According to r2SCAN+rVV10 with HSE06 band edges, rock-salt KF(100) on a tetragonal Pb2ZrTiO6(110) [perovskite (100)] substrate has a valence offset (film less substrate) of -4.13 eV.
At the r2SCAN+rVV10 with HSE06 band edges level, a cubic ScSe(100) contact on rock-salt NiO(100) (remark: this method failed a lab check: a barrier's change between two metals on one substrate) shows an electron barrier of 2.43 eV and a hole barrier of 2.20 eV.
According to r2SCAN+rVV10, F-43m SiC(110) on Pnma BaCeO3(001) has a work of separation of 2.18 J/m², a shortest distance across of 1.67 Å and an interface dipole of 2.44 eV.
At the r2SCAN+rVV10 level, monoclinic Pd7Se2(001) covered by cubic CoSi2(110) shows a work of separation of 3.17 J/m², a shortest distance across of 2.26 Å and a contact potential of 0.0347 eV.
At the r2SCAN+rVV10 level, monolayer GaS on TiN(100) shows a unrelaxed work of separation of 0.719 J/m², a spacing of 2.76 Å, a work function of the contact of 2.87 eV and a change of vacuum level on adding the sheet of 0.965 eV.
At the r²SCAN level, PrIr3Ga2 in P6/mmm (remark: 4f moments left out) shows a net magnetic moment of 0.0 μB/atom.
At the r2SCAN+rVV10 with HSE06 band edges level, F-43m AlAs(100) on C2/m Al2O3(100) shows a valence offset (film less substrate) of 3.79 eV and a conduction offset (film less substrate) of -0.872 eV.
According to r²SCAN, CoNi3 (100) in Pmma has a work function of 5.0 eV.
At the r2SCAN+rVV10 with HSE06 band edges level, orthorhombic MoO3(100) on a cubic Si(110) substrate shows a valence offset (film less substrate) of -2.47 eV and a conduction offset (film less substrate) of -0.380 eV.
At the r2SCAN+rVV10 level, Fm-3m SrO(100) on Fm-3m HfO2(110), fit 3 shows a work of separation of 1.95 J/m², a shortest distance across of 2.10 Å and an interface dipole of -2.25 eV.
At the r²SCAN level, amorphous SiO2/HfO2 with a mixed-oxide dipole layer (50% Al, 50% B) (remark: a learned potential made the glass) shows an added thickness of 2.06 Å and an energy per cation from its crystalline oxide of 0.246 eV.
At the r²SCAN level, B8Hf5Zn in Pmmm shows a formation energy of -0.9 eV/atom.